First-principles data

SCAN+rVV10 run on ordered NiGe0.25Si0.75 [Cmc21, No. 36] finished: average DOS within approximately ±0.4 eV of the Fermi level = 0.276 states/eV per atom
AM05 run on YLuCl2F4 [I4/mmm] (remark: doubtful: it includes the strain energy of another functional's geometry) finished: mixing energy relative to YLuF6 and YLuCl6 in the Fm-3m structure = -8.392 meV/atom
PET-OMat-S (machine-learned potential) run on Ag4Si [P-421c] finished: minimum optical phonon frequency ω_min at the Γ point (imaginary modes negative) = 45.57 cm-1
HSE06 run on Ag2CdSiSe4 [I-42m], Pt substituting for Ag, 1 in 8 finished: theoretical highest occupied to lowest unoccupied eigenvalue gap = 0.000 eV
r2SCAN run on Ga5N2As3 [C2, No. 5], neutral O_i center, 30-atom supercell finished: max. displacement of host atoms = 0.401 Å
r2SCAN run on RuNi3Si4 [R3, No. 146], neutral Vac_Si center (next to 5 Ni, 2 Ru and 6 Si), 32-atom simulation cell, with respect to the elemental phases finished: energy of formation = 0.5 eV
r2SCAN+SOC run on HfIrCu4 [F-43m, No. 216], Sc_Hf center, 1-in-4 replacement finished: substitution energy = 0.3 eV
PBEsol run on Sc5CO5 [C2/m, No. 12], neutral Sc_i center, 33-atom simulation cell, with respect to the elemental phases finished: energy of formation = -1.3 eV
GFN1-xTB (tight binding) run on Nb2MoReS8 [Imm2, No. 44], Cl_S center (site 3 of 4), 1-in-16 replacement (remark: doubtful: the average over energy may be far from the value at the Fermi level itself, and can even change the other way) finished: average DOS within approximately ±0.4 eV of the Fermi level = 0.614 states/eV per atom
r2SCAN run on ScGaAl2O6 [P-3m1, No. 164], Cl_O center (next to 1 Al and 3 Ga), Cl doping level: 4.17% finished: lattice constant a = 3.168 Å, lattice parameter c = 11.97 Å, average nearest-neighbor distance at the 4-coordinate dopant site = 2.319 Å, per-atom volume change ΔV/V0 = 4.515 %
r2SCAN+SOC run on Pd2B [Pnnm, No. 58], Al_B center, 1-in-8 replacement (remark: doubtful: it includes the strain energy of another functional's geometry) finished: substitution energy = -0.1 eV
HSE06 run on Ta6NbMo [Cmmm, No. 65], neutral Nb_Mo center, 32-atom simulation cell, with respect to the elemental phases (remark: doubtful: it includes the strain energy of another functional's geometry) finished: energy of formation = 0.3 eV